DFT results

Pd2PtAu9 (space group P4/mmm) by r2SCAN => states at Fermi level with spin-orbit coupling 0.35 per eV per atom
Nb6IrSn (space group Pm-3) by r2SCAN => states at Fermi level with spin-orbit coupling 0.98 per eV per atom
CaMn2PuO6 (space group R3) by r²SCAN+U => states at Fermi level with spin-orbit coupling 0.43 per eV per atom
Pd5InBi2 (space group I4/mmm) by r2SCAN => states at Fermi level with spin-orbit coupling 0.34 per eV per atom
ScTiW2C3 (space group Cm) by r2SCAN => states at Fermi level with spin-orbit coupling 0.38 per eV per atom, cohesive energy with spin-orbit coupling 7.18 eV/atom
Y2IrZn (space group Fm-3m) by r2SCAN => states at Fermi level with spin-orbit coupling 0.52 per eV per atom, cohesive energy with spin-orbit coupling 4.66 eV/atom
Li2PtP2 (space group P4/mbm) by r2SCAN => states at Fermi level with spin-orbit coupling 0.25 per eV per atom, cohesive energy with spin-orbit coupling 3.81 eV/atom
RhIr5Al6 (space group Cmmm) by r2SCAN => states at Fermi level with spin-orbit coupling 0.23 per eV per atom, cohesive energy with spin-orbit coupling 5.93 eV/atom